Calculations on In$_2$AuIrMg$_4$ (#187) with HSE06 hybrid DFT yield an E$_f$ of -0.39 eV/atom.
With MS-B86bl, we obtain for Sc$_3$YC$_2$ (#166) an E$_f$ of -0.47 eV/atom.
With rMS-RPBEl, we obtain for MoYGe (#129) an E$_f$ of -0.53 eV/atom.
With r2SCAN meta-GGA, we obtain for Zn$_2$CdBe$_2$Te$_5$ (#119) an E$_f$ of -0.49 eV/atom.
With PET-MAD-S 1.6 (machine-learned potential), we obtain for V$_3$TiC$_4$ (#25) an E$_f$ of -0.15 eV/atom.
Calculations on InNaAg$_2$I$_4$ (#10) with GGA-PBEsol yield an E$_f$ of -0.62 eV/atom.
Calculations on CuRuNb$_2$ (#65) with HSE06 hybrid DFT yield an E$_f$ of -0.10 eV/atom.
Calculations on PdAgSrGe$_2$ (#119) with BLYP yield an E$_f$ of -0.47 eV/atom.
Calculations on CuAgO$_2$ (#12) with r2SCAN meta-GGA yield an E$_f$ of -0.48 eV/atom.
With r²SCAN+rVV10, we obtain for NiCu2Sn4 (C2/m) an E$_f$ of -0.05 eV/atom.
With PBEsol+D3(BJ), we obtain for PbHgCs$_2$Cl$_6$ (#225) (remark: doubtful: it includes the strain energy of another functional's geometry) an E$_f$ of -1.66 eV/atom.
With r²SCAN+rVV10, we obtain for ZnPb$_2$O$_2$Cl$_2$ (#12) an E$_f$ of -1.50 eV/atom.
With optB88-vdW, we obtain for AlCu$_2$Pt (#123) (remark: doubtful: it includes the strain energy of another functional's geometry) an E$_f$ of -0.45 eV/atom.
Calculations on SnMg$_7$ (#225) with HSE06 hybrid DFT (remark: doubtful: it includes the strain energy of another functional's geometry) yield an E$_f$ of -0.05 eV/atom.
With AM05, we obtain for ZrInAgSe$_3$ (#11) (remark: doubtful: it includes the strain energy of another functional's geometry) an E$_f$ of -0.79 eV/atom.
With PBEsol+D3, we obtain for CuK$_4$CsO$_2$Se (#123) an E$_f$ of -1.11 eV/atom.